Simulation summary

| Compound | Functional | Ti-I distance in the transition state (breaking bond) [Å] | I-Si distance in the transition state (forming bond) [Å] | Magnitude of the transition state's imaginary frequency (rigid slab) [cm-1] | Net Bader charge on the adsorbate in the transition state [e] | Zero-point correction to the forward barrier [eV] |
|---|---|---|---|---|---|---|
| reaction TiI4* + Si* → TiI3* + SiI* on Si-terminated C54-TiSi2(111) | rev-vdW-DF2 | 3.43 | 3.15 | 45 | -0.66 | -0.01 |